Calculated properties

Formula; Space group; System; Method; Remark; Result
Ta2V3C2N3; P3m1; -; PBEsol; -; N(E) within ~0.2 eV of EF 0.563 states/eV per atom
Au3Ag2; C2/m; pressure: 8 GPa; r2SCAN; -; N(E) within ~0.2 eV of EF 0.242 states/eV per atom
VNb2; I4/mmm; -; r²SCAN+SOC; -; "N(E) within ~0.2 eV of EF 1.549 states/eV per atom; average Fermi velocity 3.956 10⁵ m/s"
Cu5Ge; R32; (0001)-plane biaxial strain: +0.8%; LDA; -; "N(E) within ~0.2 eV of EF 0.279 states/eV per atom; energy difference ΔE with respect to the unstrained lattice 1.465 meV per atom; avg. in-plane stress (+ = tension) 2.240 GPa"
Mg4ZnGa; P4/mmm; -; rev-vdW-DF2; doubtful; N(E) within ~0.2 eV of EF 0.340 states/eV per atom
La2RuPd; P4/mmm; -; PBEsol; -; "N(E) within ~0.2 eV of EF 0.335 states/eV per atom; direction-averaged ωp 3.356 eV; ωp (basal plane) 3.368 eV; c-axis Drude plasma frequency 3.334 eV; ρ0λ averaged over transport directions 27.20 10⁻¹⁶ Ω m²; ab-plane ρ × λ 27.56 10⁻¹⁶ Ω m²"
Ca2HgCuP2; P-6m2; -; PBEsol; -; "N(E) within ~0.2 eV of EF 0.486 states/eV per atom; GH 27.20 GPa; Young's modulus (Voigt–Reuss–Hill average) 71.70 GPa; elastic stiffness constant C11 134.3 GPa; elastic stiffness constant C12 79.79 GPa; elastic stiffness constant C13 37.25 GPa"
Hf2CN; P4/nmm; -; HSE06; -; N(E) within ~0.2 eV of EF 0.148 states/eV per atom
CaAg2Ge2; I4/mmm; +2% uniaxial strain along [110], other dimensions held; PBEsol; -; "N(E) within ~0.2 eV of EF 0.295 states/eV per atom; energy difference ΔE with respect to the unstrained lattice 2.297 meV per atom; uniaxial stress (tension positive) 1.799 GPa"
Ga3AlN3As; Pm; (001)-plane biaxial strain: -1.2%; LAK; -; N(E) within ~0.2 eV of EF 0.035 states/eV per atom
NbFe2In; Fm-3m; (110)-plane biaxial strain: -1%; OFR2; -; "N(E) within ~0.2 eV of EF 0.235 states/eV per atom; average Fermi velocity 1.424 10⁵ m/s; energy difference ΔE with respect to the unstrained lattice 3.980 meV per atom; avg. in-plane stress (+ = tension) -4.253 GPa"
GaWCN; P3m1; -; r2SCAN; -; "N(E) within ~0.2 eV of EF 0.225 states/eV per atom; average Fermi velocity 4.668 10⁵ m/s; direction-averaged ωp 3.383 eV; ωp (basal plane) 3.264 eV; c-axis Drude plasma frequency 3.611 eV; ρ0λ averaged over transport directions 22.36 10⁻¹⁶ Ω m²"
TiRh3; Pm-3m; -3% uniaxial strain along [001]; rMS-RPBEl; -; "N(E) within ~0.2 eV of EF 0.859 states/eV per atom; average Fermi velocity 4.162 10⁵ m/s; energy difference ΔE with respect to the unstrained lattice 10.23 meV per atom; uniaxial stress (tension positive) -7.485 GPa"
Co7Cu; Fm-3m; -; r2SCAN; doubtful; N(E) within ~0.2 eV of EF 0.875 states/eV per atom
FeSb2; I4/mcm; -; HISS; -; "N(E) within ~0.2 eV of EF 0.342 states/eV per atom; spin polarisation in the vicinity of the Fermi level 18.62 %; largest on-site spin moment 3.317 Bohr magnetons"
Ti4CP2N; P-3m1; -; mBEEF; -; N(E) within ~0.2 eV of EF 0.414 states/eV per atom
LaNiO3; Imma; +2.25% [010]/[001] shear strain; r²SCAN-L; -; N(E) within ~0.2 eV of EF 0.308 states/eV per atom
MgZrZn6; P4/mmm; -; PBEsol; -; N(E) within ~0.2 eV of EF 0.536 states/eV per atom
PbGe7; P3m1; -; AM05; -; N(E) within ~0.2 eV of EF 0.146 states/eV per atom
ordered Co2Hf0.5Zr0.5Si2; Cmmm; -; mBEEF; -; N(E) within ~0.2 eV of EF 0.399 states/eV per atom
VTaCSe2; P3m1; -; r²SCAN+SOC; -; N(E) within ~0.2 eV of EF 0.220 states/eV per atom
WCuSe2; P63mc; -; PBEsol+SOC; -; N(E) within ~0.2 eV of EF 0.399 states/eV per atom
HfNi6Ge; P-6m2; -; r2SCAN; -; N(E) within ~0.2 eV of EF 0.476 states/eV per atom
Ag3Au2Zn; P4/mmm; on the lattice of Mg3Au2Zn; v2-sregTM; -; N(E) within ~0.2 eV of EF 0.269 states/eV per atom
Gd5AsSb4; I4/mmm; on the lattice of Y5AsSb4; r2SCAN; -; "N(E) within ~0.2 eV of EF 0.101 states/eV per atom; spin polarisation in the vicinity of the Fermi level 31.00 %; largest on-site spin moment 6.796 Bohr magnetons"
hexagonal WN; P-6m2; (10-10)-plane biaxial strain: +1%; HSE06; -; "N(E) within ~0.2 eV of EF 0.437 states/eV per atom; average Fermi velocity 8.333 10⁵ m/s; energy difference ΔE with respect to the unstrained lattice 5.417 meV per atom; avg. in-plane stress (+ = tension) 8.496 GPa"
V2O; P-3m1; at the lattice parameters of Ti2O; LDA; -; "N(E) within ~0.2 eV of EF 1.190 states/eV per atom; average Fermi velocity 3.112 10⁵ m/s"
Ti3MoRh2; P4/mmm; at the lattice parameters of Ti3MoCu2; r²SCAN+rVV10; -; N(E) within ~0.2 eV of EF 0.641 states/eV per atom
Cd4SnSSe4; R3m; -; PBEsol; -; N(E) within ~0.2 eV of EF 0.118 states/eV per atom
ordered IrAl0.5Ga0.5; Fm-3m; -; r2SCAN; -; "N(E) within ~0.2 eV of EF 0.384 states/eV per atom; average Fermi velocity 3.734 10⁵ m/s; direction-averaged ωp 4.536 eV; ρ0λ averaged over transport directions 21.09 10⁻¹⁶ Ω m²"
TiPtZnIn; F-43m; at the lattice parameters of TiNiZnIn; optB88-vdW; doubtful: the average over energy may be far from the value at the Fermi level itself, and can even change the other way; N(E) within ~0.2 eV of EF 0.555 states/eV per atom
ZrWSi; Fmmm; -; LDA; -; N(E) within ~0.2 eV of EF 0.697 states/eV per atom